First-principles data

crystal; symmetry; system; functional; remark; surface energy per unit area [J/m^2]; expt.
alpha-MoGe2; -; (010)-oriented surface, d_slab = 5.2 Å; PBEsol; doubtful: it includes the strain energy of another functional's geometry; 1.93; -
Zn6SeTe5; C2, No. 5; (100)-oriented surface, d_slab = 19.1 Å; PBEsol; -; 0.33; -
hexagonal NiTe; -; (10-10)-oriented surface, d_slab = 3.4 Å; WC; -; 0.78; -
Al3BP4; Cm, No. 8; (010)-oriented surface, d_slab = 7.4 Å; PBE; -; 0.62; -
stishovite (SiO2); P42/mnm; (101) surface, 9.0 Å film; rVV10; doubtful: it includes the strain energy of another functional's geometry; 2.14; SiO2 (amorphous): mean surface energy 0.259 J/m² (296 K, surface enthalpy, dried precipitated silica gel, heat of solution calorimetry)
AuAg3; R-3m, No. 166; (11-20)-oriented surface, d_slab = 4.3 Å; PBEsol; -; 1.20; -
ordered W0.5Mo0.5Si2; P4/mmm, No. 123; (101)-oriented surface, d_slab = 5.9 Å; PW91; doubtful: it includes the strain energy of another functional's geometry; 2.15; -
WCu; Cmme, No. 67; (010)-oriented surface, d_slab = 8.2 Å; PBEsol; doubtful: it includes the strain energy of another functional's geometry; 2.47; -
PtPdSi2; Pmc2_1, No. 26; (010)-oriented surface, d_slab = 18.0 Å; SevenNet-0 (machine-learned potential); -; 1.28; -
Ag2PdO2; Immm, No. 71; (010)-oriented surface, d_slab = 11.4 Å; LAK; doubtful: it includes the strain energy of another functional's geometry; 0.77; -
Ta2O5; Cmmm, No. 65; (010)-oriented surface, d_slab = 13.0 Å; r²SCAN; -; 0.79; -
Ga2AlP3; P3m1; (11-20) surface, 3.9 Å film; PET-OMAD-S (machine-learned potential); -; 0.77; -
In; Im-3m; (110) surface, 13.4 Å film; LDA; doubtful: it includes the strain energy of another functional's geometry; 0.51; In (I4/mmm): mean surface energy 0.63 J/m² (generally measured just below melting point)
GaAlPSb; R3m; (11-20) surface, 6.3 Å film; PET-OMAD-S (machine-learned potential); -; 0.61; -
LaHg2; P6/mmm, No. 191; (11-20)-oriented surface, d_slab = 5.0 Å; PET-MAD-S 1.6 (machine-learned potential); -; 0.73; -